Simulation summary

LDA run on NbTa₂W₅ [Pmm2] finished: density of electronic states g(E) within roughly 0.4 eV on either side of the Fermi level = 0.805 states/eV per atom